- monoclinic MoV2N (C2/m, #12): mBEEF (remark: doubtful: it includes the strain energy of another functional's geometry) formation energy -0.60 eV/atom
- rhombohedral CoPdGe4 (R-3m, #166): r²SCAN+rVV10 formation energy -0.10 eV/atom
- trigonal ZrCo2P2 (P-3m1, #164): r2SCAN formation energy -0.93 eV/atom
- hexagonal Sc3Ru3BP2 (P-62m, #189): HSE06 (remark: doubtful: it includes the strain energy of another functional's geometry) formation energy -1.27 eV/atom
- triclinic Mg2Be4SeS5 (P1, #1): optB86b-vdW formation energy -1.24 eV/atom
- monoclinic BaSrAu4Ag2Zn4 (C2/m, #12): TM (remark: doubtful: it includes the strain energy of another functional's geometry) formation energy -0.31 eV/atom
- monoclinic Ti2Bi5S12 (C2/m, #12): PBEsol formation energy -0.62 eV/atom
- orthorhombic TaMoCoPt (Pmmm, #47): PET-OMat-S (machine-learned potential) formation energy -0.29 eV/atom
- triclinic Cs2Hg3Ti2S8 (P-1, #2): r²SCAN+rVV10 (remark: doubtful: it includes the strain energy of another functional's geometry) formation energy -1.08 eV/atom
- Ba2HgO2Br2 (C2/m): SevenNet-0 (machine-learned potential) formation energy -2.03 eV/atom
- hexagonal Hf2AlB6 (P6/mmm, #191): TM formation energy -0.72 eV/atom
- tetragonal Cs2TaOBr4Cl (I4mm, #107): LDA formation energy -2.12 eV/atom